AlFeZn2 (space group I4/mmm) was studied in r2SCAN meta-GGA, where its colour CIELAB (L*) equals 79, its colour CIELAB (a*) equals 0.00, its colour CIELAB (b*) equals -5 and its colour CIELAB (C*) equals 5.

La3Rh4Si2 (space group C2/m) was studied in r2SCAN meta-GGA, where its colour CIELAB (L*) equals 78, its colour CIELAB (a*) equals 0.00, its colour CIELAB (b*) equals 2 and its colour CIELAB (C*) equals 2.